Calculated properties

With DFT (r2SCAN), we obtain for rhombohedral CsSc4GeS4 in R-3m a net magnetic moment of 0.00 μB/atom.

Calculations on hexagonal ordered AcTe0.5Se0.5 in P6_3/mmc with r²SCAN+rVV10 yield a formation energy of -1.96 eV/atom.

With hybrid DFT (HSE06), we obtain for orthorhombic ZnInAlO4 in Cmcm (remark: without LO-TO splitting) a highest zone-center phonon frequency of 792 cm-1.

Calculations on orthorhombic sodium metagallate in Pnma with G0W0 from r²SCAN, before the exciton yield a calculated band gap by G0W0, before the exciton of 5.33 eV.

With r²SCAN+rVV10, we obtain for rhombohedral CaSiTe3(10-17) surface in R-3 a surface energy of 0.23 J/m2.

With r²SCAN+U, we obtain for MnV3O7 in Pnma a formation energy of -2.40 eV/atom.

With r²SCAN+rVV10, we obtain for rhombohedral InGeI3 in R-3 a volume of 39.2 Å³/atom.

With DFT (r2SCAN), we obtain for monoclinic Li5AuO4 in C2/m a volume of 10.2 Å³/atom.

Calculations on monoclinic Li4Hg29Mn2Se32 in Cm with r²SCAN+rVV10 yield a volume of 27.7 Å³/atom.

With hybrid DFT (HSE06), we obtain for Cd5In6Al4S20 in I-4 a calculated least direct gap of 3.06 eV and a calculated band gap with spin-orbit coupling of 3.04 eV.

With DFT (r2SCAN), we obtain for rhombohedral NiGa32As32 in R3m a shear modulus of 46 GPa and a Young's modulus of 114 GPa.

With DFT (r2SCAN), we obtain for rhombohedral CaBe8N6 in R-3 a volume of 8.5 Å³/atom.

Calculations on trigonal GaHfSe3 in P-3m1 with r²SCAN+rVV10 yield a volume of 24.9 Å³/atom.

With DFT (r2SCAN), we obtain for CaMgPt6 in Fm-3m a density of 16.03 g/cm³, an energy above competing phases of 116 meV/atom, a cohesive energy of 5.34 eV/atom and a states at Fermi level of 0.98 per eV per atom.

Calculations on monoclinic Cd15Zn16AlPTe31 in Cm with HSEsol yield a net magnetic moment of 0.00 μB/atom.

With DFT (r2SCAN), we obtain for the (110) surface of ZnAl2GeAs4 in Cmc21 an ionization energy of 5.22 eV.